formula	space group	functional	remark	La2CoPdC–La2CoAuC mixing energy (P4/mmm endmembers as reference) [meV atom⁻¹]
AuC2Co2La4Pd	I4/mmm, no. 139	mBEEF	doubtful: the cell and its end members may not have kept one structure	-0.202